Computed values

We ran detailed balance with unit sticking on r2SCAN+rVV10//rev-vdW-DF2 on Ni(PF₃)₄ on (010)-oriented NiSi with a mixed Ni/Si terminating layer (crystal axes chosen so that b < a < c) (remark: the same calculation in rev-vdW-DF2 missed its lab check on binding energies; the surface itself rearranges) and found that its log10(k_des/s⁻¹) at 200 °C is 11.6, its log10(k_des/s⁻¹) at 300 °C is 12.5 and its log10(k_des/s⁻¹) at 400 °C is 13.0.
We ran detailed balance with unit sticking on optB88-vdW//rev-vdW-DF2 on MoH2Cp2 adsorbed on Mo(111) (remark: the same calculation in rev-vdW-DF2 missed its lab check on binding energies; an adsorbate's ring lies on the surface, and has nearly left its metal; some starts fell apart, so it may be short-lived) and found that its log10(k_des/s⁻¹) at 200 °C is -36.9, its log10(k_des/s⁻¹) at 300 °C is -27.4 and its log10(k_des/s⁻¹) at 400 °C is -20.7.